{"compound": "NpSr2K2O6", "space_group": "C2/m, No. 12", "method": "r²SCAN", "nearest neighbours (Np–O) [Å]": 2.07, "nearest neighbours (Sr–O) [Å]": 2.48, "nearest neighbours (K–O) [Å]": 2.74}
{"compound": "PtC10N2H8Cl2F2", "space_group": "P-1, No. 2", "method": "r2SCAN+rVV10", "nearest neighbours (H–C) [Å]": 1.08, "nearest neighbours (C–F) [Å]": 1.34, "nearest neighbours (N–C) [Å]": 1.34, "nearest neighbours (N–Pt) [Å]": 2.01, "nearest neighbours (Pt–Cl) [Å]": 2.30}
{"compound": "Ba2Zn15Al2", "space_group": "R-3m", "method": "r²SCAN", "nearest neighbours (Al–Al) [Å]": 2.63, "nearest neighbours (Zn–Zn) [Å]": 2.63, "nearest neighbours (Ba–Al) [Å]": 3.27}
{"compound": "C14H12N2O2", "space_group": "P21/c, No. 14", "method": "r2SCAN+rVV10", "nearest neighbours (H–O) [Å]": 1.00, "nearest neighbours (C–H) [Å]": 1.08, "nearest neighbours (C–N) [Å]": 1.29, "nearest neighbours (C–O) [Å]": 1.35, "nearest neighbours (C–C) [Å]": 1.39}